Simulation summary

melt-quenched amorphous InGaZnO₄ (quench rate 3 K/ps), O atom (bonded to 2 Ga and 1 Zn at 1.83 to 1.88 Å), defect-free, quenched sample 8 by HSE06 on r2SCAN geometries (remark: such values missed their lab check; a learned potential made the glass) → ¹⁷O C_Q 5.78 MHz